Simulation summary

crystal & space group & case & theory & result \\
\hline
trigonal Bi$_2$Mg$_2$Te$_5$ & P$\bar{3}$m1, No. 164 & - & r2SCAN+rVV10 & density 6.53 g/cm³; energy above competing phases 21 meV/atom; cohesive energy 2.93 eV/atom \\
monoclinic Cs$_4$ZnGa$_2$SnTe$_8$ & Cc, No. 9 & temperature: 300 & Boltzmann equation in r2SCAN & mean lattice thermal conductivity in r2SCAN at 300 K 0.25 W/(m K); lattice thermal conductivity in its worst direction at 300 K by the Boltzmann equation in r2SCAN 0.16 W/(m K); ratio of the best direction's lattice thermal conductivity to the worst's at 300 K by the Boltzmann equation in r2SCAN 1.82; mean width of the phonons, as a share of their frequency, at 300 K by the Boltzmann equation in r2SCAN 6.57 %; share of the lattice thermal conductivity that is tunnelling between modes at 300 K by the Boltzmann equation in r2SCAN 45.51 % \\
tetragonal CaYMg$_2$Sn$_2$Bi$_2$ & P4mm, No. 99 & - & r2SCAN & bulk modulus 40 GPa \\
orthorhombic MgMoSeO$_6$ & P2$_1$2$_1$2, No. 18 & - & DD-r2SCANH with spin-orbit coupling & calculated band gap 5.46 eV \\